orthorhombic Ta₅Pt (010) in #65, 20.2 Å slab by r2SCAN => average distance from each atom to its closest neighbor 2.777 angstrom, slab thickness between the outermost nuclei 17.95 angstrom, closest atom–atom distance 2.741 angstrom
tetragonal Zr₅Se₄ in #87 by r2SCAN => formation energy per atom -1.29 eV atom⁻¹
Fe4Rh5Cu in P4/mmm, (101) surface, 11.7 Å film by PBEsol => work function Φ 4.28 eV
hexagonal TiNi₃Ge₂ in #194, Sn on the Ge site, substitution level 1/12 by PBEsol => substitution energy 0.74 eV
cubic Laves phase YbPt₂ by PBEsol => density of electronic states g(E) within roughly 0.4 eV on either side of the Fermi level 4.399 states/eV per atom
monoclinic Rb₂In₂As₂O in #12 by PBEsol => G_VRH 17.59 GPa, Young's modulus E in the Hill approximation 43.58 GPa, Voigt-Reuss-Hill Poisson ratio ν_VRH 0.239, longitudinal acoustic velocity (polycrystalline average) 3.216 km s⁻¹, vt (polycrystal) 1.884 km s⁻¹, θD^el 207.0 K
hexagonal MoCo₅ (101̄0) in #189, 3.8 Å slab by vdW-DF2 => magnetization M 1.03 Bohr magnetons per atom
Co6PdNi in P3m1, (11-20) surface, 6.3 Å film by r2SCAN => magnetization M 1.57 Bohr magnetons per atom